Simulation summary

bilayer of MoSSe (Se-Mo-S from the bottom) over MoSSe (S-Mo-Se from the bottom) along the sliding path from AbA BcB to AbA CaC, in-plane lattice strained +4% along both axes, site letters run upward, cations lowercase and anions uppercase
functional: LDA
remark: not checked against measurements
energy of a shear domain wall (Frenkel-Kontorova model): 0.966 eV/nm
energy of a tensile domain wall (Frenkel-Kontorova model): 1.563 eV/nm
width of a tensile domain wall (Frenkel-Kontorova model): 4.94 nm

a bilayer of HfSSe (Se-Hf-S from the bottom) on HfSSe (S-Hf-Se from the bottom) sliding from AbC AcB to AbC BaC stacking, sites lettered from the bottom, anions in capitals
functional: rev-vdW-DF2
remark: not checked against measurements; sensitive to the choice of valence shells
energy of a shear domain wall (Frenkel-Kontorova model): 0.672 eV/nm
energy of a tensile domain wall (Frenkel-Kontorova model): 1.057 eV/nm
width of a tensile domain wall (Frenkel-Kontorova model): 6.87 nm

a parallel bilayer of GaSe sliding from AbbA BccB to AbbA CaaC stacking, at +4% biaxial strain, sites lettered from the bottom, anions in capitals
functional: r2SCAN+rVV10
remark: not checked against measurements
energy of a shear domain wall (Frenkel-Kontorova model): 0.692 eV/nm
energy of a tensile domain wall (Frenkel-Kontorova model): 1.079 eV/nm
width of a tensile domain wall (Frenkel-Kontorova model): 6.00 nm

bilayer of BiTeI (Te-Bi-I from the bottom) on BiTeI (I-Bi-Te from the bottom) sliding from AcB CaB to AcB AbC stacking, registry given bottom first, anions in caps
functional: LDA
remark: not checked against measurements
energy of a shear domain wall (Frenkel-Kontorova model): 0.654 eV/nm
energy of a tensile domain wall (Frenkel-Kontorova model): 1.099 eV/nm
width of a tensile domain wall (Frenkel-Kontorova model): 3.50 nm

bilayer of α-In2Se3-type In2S3, upper layer fourfold side up and lower layer fourfold side down, sliding from AbBcA BaCcB to AbBcA CbAaC stacking, in-plane lattice strained -2% along both axes, site letters run upward, cations lowercase and anions uppercase
functional: LDA
remark: not checked against measurements; a layer's own planes slip at some shifts, so it may keep its form only by symmetry
energy of a shear domain wall (Frenkel-Kontorova model): 0.710 eV/nm
energy of a tensile domain wall (Frenkel-Kontorova model): 1.336 eV/nm
width of a tensile domain wall (Frenkel-Kontorova model): 6.56 nm

a bilayer of GaSe-type GaInSe2 (Se-In-Ga-Se from the bottom) on GaSe-type GaInSe2 (Se-Ga-In-Se from the bottom) sliding from AbbA BccB to AbbA CaaC stacking, sites lettered from the bottom, anions in capitals
functional: r2SCAN+rVV10
remark: not checked against measurements
energy of a shear domain wall (Frenkel-Kontorova model): 0.631 eV/nm
energy of a tensile domain wall (Frenkel-Kontorova model): 1.042 eV/nm
width of a tensile domain wall (Frenkel-Kontorova model): 6.89 nm

two parallel MoGe2N4 layers sliding from AbBcBbA BcCaCcB to AbBcBbA CaAbAaC registry, registry given bottom first, anions in caps
functional: r2SCAN+rVV10
remark: not checked against measurements
energy of a shear domain wall (Frenkel-Kontorova model): 1.726 eV/nm
energy of a tensile domain wall (Frenkel-Kontorova model): 2.959 eV/nm
width of a tensile domain wall (Frenkel-Kontorova model): 9.86 nm

bilayer of ZrSSe (Se-Zr-S from the bottom) on ZrSSe (S-Zr-Se from the bottom) sliding from AbC AcB to AbC BaC stacking, registry given bottom first, anions in caps
functional: LDA
remark: not checked against measurements
energy of a shear domain wall (Frenkel-Kontorova model): 0.676 eV/nm
energy of a tensile domain wall (Frenkel-Kontorova model): 1.069 eV/nm
width of a tensile domain wall (Frenkel-Kontorova model): 6.53 nm

bilayer of GaSe-type GaInTe2 (Te-Ga-In-Te from the bottom) on GaSe-type GaInTe2 (Te-In-Ga-Te from the bottom) sliding from AbbA BccB to AbbA CaaC stacking, registry given bottom first, anions in caps
functional: rev-vdW-DF2
remark: not checked against measurements; sensitive to the choice of valence shells
energy of a shear domain wall (Frenkel-Kontorova model): 0.695 eV/nm
energy of a tensile domain wall (Frenkel-Kontorova model): 1.123 eV/nm
width of a tensile domain wall (Frenkel-Kontorova model): 5.42 nm